{"formula": "CdS", "sg": "F-43m, cubic", "case": "under uniaxial tension along [100], all other stress components relaxed", "xc": "r2SCAN", "separation of the cadmium–sulfur neighbours most extended by the load at 12.5% applied tensile strain [Å]": 2.574, "separation of the cadmium–sulfur neighbours most extended by the load at 15% applied tensile strain [Å]": 2.584, "separation of the cadmium–sulfur neighbours most extended by the load at 17.5% applied tensile strain [Å]": 2.596, "separation of the cadmium–sulfur neighbours most extended by the load at 20% applied tensile strain [Å]": 2.608, "separation of the cadmium–sulfur neighbours most extended by the load at 22.5% applied tensile strain [Å]": 2.623}